1,2,4-triazole adsorbed on methylated a-SiO₂ representing SiOCH, with surface densities of 2.8 nm⁻² for Si-CH₃ and 1.4 nm⁻² for OH (1.45 nm² supercell) was studied in transition-state theory on rev-vdW-DF2//r²SCAN+rVV10 (remark: not checked against measurements; one patch of a glass that a learned potential made; the slab may have a lower form), where its Arrhenius activation energy of molecular desorption (250 °C) equals 0.85 eV, its log10 of the rate constant of molecular desorption in s⁻¹ (150 °C) equals 7.1, its log10 of the rate constant of molecular desorption in s⁻¹ (250 °C) equals 9.0, its log10 of the rate constant of molecular desorption in s⁻¹ (350 °C) equals 10.3 and its log10 of the rate constant of molecular desorption in s⁻¹ (450 °C) equals 11.3.